Simulation summary

An In atom (bonded to 6 O; 2.95 Å from the defect) at an O vacancy holding one H (charge -1; as H on metal; the missing O was bonded to 2 In and 1 Ga; nearest metals Ga at 2.1 Å, Ga at 2.3 Å, In at 2.6 Å, In at 2.8 Å and In at 3.5 Å) in InGaZnO4 in the amorphous phase was studied in DFT-r2SCAN (remark: such values missed their lab check, which had only other elements; a learned potential made the glass; it may ionize in a larger cell; metals trap two of the electrons, and in HSE06 such forms are almost never as stable as charge +1), where its ¹¹⁵In nuclear quadrupole coupling constant (C_Q) equals 174 MHz and its electric field gradient asymmetry parameter equals 0.29.